## RhSnS in P2$_1$/c, S-site P, in the growth regime where the defect forms most readily
r²SCAN with HSE06 band edges results
formation energy (E$_F$ = E$_g$/2): 1.37 eV